DFT results

r2SCAN+rVV10 gives ordered Mg0.5Hg0.25Cd0.25Te(110) surface [Pmn21] a surface energy of 0.34 J/m². r2SCAN+rVV10 gives CdOI2 [P21/c] a magnetic moment of 0.00 μB per atom. r2SCAN meta-GGA predicts that CoNiB [Pnma] has a magnetic moment of 0.54 μB per atom. r2SCAN meta-GGA predicts that NbTiTh2Sb2 [Immm] has a volume of 25.4 Å³ per atom. r2SCAN+rVV10 gives ordered PdSe0.5S0.5 [C2/c] a mass per unit volume of 7.28 g/cm^3, an energy relative to competing phases of 2 meV atom⁻¹ and an E_coh per atom of 4.09 eV/atom. r2SCAN+rVV10 predicts that CuCsTe3Se [P212121] has a bulk elastic modulus of 18 GPa. r2SCAN+rVV10 predicts that RuSF2 [R-3m] has an E_form of -1.35 eV/atom. r2SCAN meta-GGA gives GaRuNbO6 [P21] an E_form of -2.06 eV/atom. r2SCAN meta-GGA predicts that Rh6RuCoFe8 [Pm-3m] has a mass per unit volume of 9.62 g/cm^3, an energy relative to competing phases of 17 meV atom⁻¹, an E_coh per atom of 5.26 eV/atom and an electronic DOS g(E_F) of 0.61 per eV per atom. r2SCAN+DMFT at 600 K with a fixed double counting, paramagnetic gives V5B6 [Cmmm] a paramagnetic DMFT band gap of 0.0 eV, a ratio of the DMFT effective mass to the band mass of 1.16, an electronic specific heat coefficient γ per formula unit from dynamical mean-field theory of 10.0 mJ/(mol K²), a DMFT instantaneous local magnetic moment of 1.74 Bohr magnetons and a DMFT persistent local moment of 0.10 Bohr magnetons. r2SCAN meta-GGA gives Re3W2C5 [P-6m2] a mass per unit volume of 16.16 g/cm^3, an E_coh per atom of 7.62 eV/atom and an electronic DOS g(E_F) of 0.31 per eV per atom. PBE0 predicts that BeB2O4 [Pna21] has a calculated minimum direct band gap of 11.26 eV, a mass per unit volume of 3.22 g/cm^3 and an energy relative to competing phases of 38 meV atom⁻¹.